Computed values

r²SCAN gives the (001) surface of Ba2Mg3Si4 (space group C2/m, monoclinic) a work function of 3.34 eV.
r²SCAN predicts that the (110) surface of O6OsSr2Ta (space group C2/m, monoclinic) has a work function of 3.47 eV.
r²SCAN+rVV10 gives the (10-14) surface of InSbTe2 (space group R-3m) a work function of 4.05 eV.
r²SCAN predicts that the (111) surface of CuPd3Sc4 (space group P4/mmm, tetragonal) has a work function of 3.49 eV.
r²SCAN gives the (100) surface of cubic Laves phase GdNi2 a work function of 3.18 eV.
r²SCAN gives the (021) surface of Ge2Th (space group Cmcm, orthorhombic) a work function of 4.23 eV.
r²SCAN predicts that the (101) surface of AuHf (space group P4/mmm, tetragonal) has a work function of 4.33 eV.
r²SCAN+rVV10 gives the (110) surface of MnSn4 (space group I4/mmm) a work function of 3.98 eV.
r²SCAN gives the (101) surface of GePtZr (space group Pnma, orthorhombic) a work function of 3.84 eV.
r²SCAN predicts that the (11-20) surface of Hf5Sn3 (space group P6_3/mcm, hexagonal) has a work function of 4.58 eV.
r²SCAN gives the (001) surface of CaPrSi3 (space group Cmcm, orthorhombic) a work function of 3.32 eV.
r²SCAN predicts that the (111) surface of Rh4ZnSi2 (space group P4/mmm) has a work function of 4.60 eV.